According to r2SCAN + T-matrix and Boltzmann transport, hafnium-site tungsten (W<sub>Hf</sub>) in m-HfO<sub>2</sub> (charge state +2, free-carrier scattering neglected, defect concentration 1×10²⁰ cm⁻³, lattice parameters a < b < c) (remark: this method missed its lab check on dopants that give free carriers; the defect's scattering is probably a little low; the change in the bonds probably reaches beyond the atoms calculated; the host's anharmonic force constants fit less well than usual) has a κ<sub>ph</sub> (∥ a, 300 K) of 12.2 W/(m·K), a κ<sub>ph</sub> (∥ b, T = 300 K) of 13.5 W/(m·K) and a lattice contribution to the thermal conductivity normal to both the a and b axes at 300 K of 10.4 W/(m·K).
According to r2SCAN + T-matrix and Boltzmann transport, zinc-site lanthanum (La<sub>Zn</sub>) in ZnInGaO<sub>4</sub> in R3m (ordered structure, charge state +1, phonon-carrier scattering neglected, defect concentration 1×10²⁰ cm⁻³, directionally averaged) (remark: this method missed its lab check on dopants that give free carriers; the real, disordered material conducts heat much less well) has a κ<sub>lat</sub> at 300 K with the defects modeled as pure mass disorder of 21.3 W/(m·K).
According to HSE06 (partly with r2SCAN force constants) + T-matrix and Boltzmann transport, boron-site iron (Fe<sub>B</sub>) in zincblende BAs (charge-neutral, 1 unpaired spin) (remark: the same calculation in r2SCAN missed its lab check; leaves out scattering by the defect's spin or reorientation; rough, as its spin state depends on the k-points) has a k<sub>L</sub> (300 K, defect conc. 1e17 cm⁻³) of 1570 W/(m·K), a lattice thermal conductivity κ<sub>L</sub> (300 K, 1e18 defects/cm³) of 1200 W/(m·K), a κ<sub>L</sub> at 300 K with 1 × 10¹⁹ defects/cm³ of 418 W/(m·K) and a κ<sub>ph</sub> (T = 300 K, N<sub>def</sub> = 1 × 10²⁰ cm⁻³) of 73.1 W/(m·K).
At the PBEsol (partly with r2SCAN force constants) + T-matrix and Boltzmann transport level, gallium-site zinc (Zn<sub>Ga</sub>) in zincblende GaP (defects of charge -1 at 1 × 10²⁰ cm⁻³, no scattering by free electrons or holes) (remark: the same calculation in r2SCAN missed its lab check on dopants that give free carriers; the defect's scattering is probably a little low) shows a κ<sub>lat</sub> at 300 K with the defect modeled as a pure force-constant perturbation of 83.2 W/(m·K).
According to HSE06 (partly with r2SCAN force constants) + T-matrix and Boltzmann transport, carbon-site cadmium (Cd<sub>C</sub>) in 3C-SiC (1 × 10^20 defects per cm^3, each with charge +1 and 3 unpaired electrons, no phonon scattering by free carriers) (remark: the same calculation in r2SCAN missed its lab check on dopants that give free carriers; the defect's scattering is probably a little low; leaves out scattering by the defect's spin or reorientation; may not be converged in the phonon mesh; from a small supercell, whose images affect the defect strongly) has a κ<sub>lat</sub> at 300 K with the defect modeled as a pure force-constant perturbation of 245 W/(m·K).
At the r2SCAN + T-matrix and Boltzmann transport level, gallium-site phosphorus (P<sub>Ga</sub>) in zincblende GaSb in F-43m (defect conc. 1E20/cm³, charge 0) (remark: this method missed its lab check; rough, as its electronic state depends on the k-points) shows a κ<sub>L</sub> (300 K, boundary MFP 20 nm) of 3.34 W/(m·K), a κ<sub>L</sub> (300 K, boundary MFP 100 nm) of 5.91 W/(m·K) and a κ<sub>L</sub> (300 K, boundary MFP 1000 nm) of 8.71 W/(m·K).
According to HSE06 (partly with r2SCAN force constants) + T-matrix and Boltzmann transport, magnesium-site hafnium (Hf<sub>Mg</sub>) in periclase (MgO) (defects of charge +2 at 1 × 10²⁰ cm⁻³, no scattering by free electrons or holes) (remark: the same calculation in r2SCAN missed its lab check on dopants that give free carriers; the defect's scattering is probably a little low) has a κ<sub>L</sub> (300 K, boundary MFP 20 nm) of 15.6 W/(m·K), a κ<sub>L</sub> (300 K, boundary MFP 100 nm) of 23.0 W/(m·K) and a κ<sub>L</sub> (300 K, boundary MFP 1000 nm) of 29.2 W/(m·K).
At the HSE06 (partly with r2SCAN force constants) + T-matrix and Boltzmann transport level, a copper interstitial (Cu<sub>i</sub>) in zincblende InAs (defects of charge +1 at 1 × 10²⁰ cm⁻³, no scattering by free electrons or holes) (remark: the same calculation in r2SCAN missed its lab check on dopants that give free carriers; the defect's scattering is probably a little low; rough, as an atom is too loosely held to be harmonic) shows a κ<sub>L</sub> (300 K, boundary MFP 20 nm) of 2.92 W/(m·K), a κ<sub>L</sub> (300 K, boundary MFP 100 nm) of 5.95 W/(m·K) and a κ<sub>L</sub> (300 K, boundary MFP 1000 nm) of 11.3 W/(m·K).
According to r2SCAN + T-matrix and Boltzmann transport, nitrogen-site fluorine (F<sub>N</sub>) in α-GaN (charge state +2, free-carrier scattering neglected, defect concentration 1 × 10²⁰ cm⁻³, directionally averaged) (remark: this method missed its lab check on dopants that give free carriers; the defect's scattering is probably a little low) has a κ<sub>lat</sub> at 300 K with the defect modeled as a pure force-constant perturbation of 119 W/(m·K).
At the r2SCAN + T-matrix and Boltzmann transport level, boron-site tungsten (W<sub>B</sub>) in zincblende BP in F-43m (defects of charge -1 at 1 × 10²⁰ cm⁻³, no scattering by free electrons or holes) (remark: this method missed its lab check on dopants that give free carriers) shows a κ<sub>lat</sub> at 300 K with the defects modeled as pure mass disorder of 123 W/(m·K) and a κ<sub>lat</sub> at 300 K with the defect modeled as a pure force-constant perturbation of 228 W/(m·K).
According to PBEsol (partly with r2SCAN force constants) + T-matrix and Boltzmann transport, a tungsten interstitial (W<sub>i</sub>) in C in Fd-3m (defect conc. 1E20/cm³, charge 0) (remark: the same calculation in r2SCAN missed its lab check; from a small supercell, whose images affect the defect strongly) has a LTC at 300 K with the defect modelled as massless and altering only the interatomic force constants of 737 W/(m·K).
At the HSE06 (partly with r2SCAN force constants) + T-matrix and Boltzmann transport level, oxygen-site selenium (Se<sub>O</sub>) in wurtzite ZnO in P6<sub>3</sub>mc (neutral charge state, isotropic average) (remark: the same calculation in r2SCAN missed its lab check) shows a k<sub>L</sub> (300 K, defect conc. 1e17 cm⁻³) of 54.1 W/(m·K), a lattice thermal conductivity κ<sub>L</sub> (300 K, 1e18 defects/cm³) of 53.5 W/(m·K), a κ<sub>L</sub> at 300 K with 1 × 10¹⁹ defects/cm³ of 49.3 W/(m·K), a κ<sub>ph</sub> (T = 300 K, N<sub>def</sub> = 1 × 10²⁰ cm⁻³) of 34.9 W/(m·K) and a κ<sub>L</sub> at 300 K with 1 × 10²¹ defects/cm³ of 16.5 W/(m·K).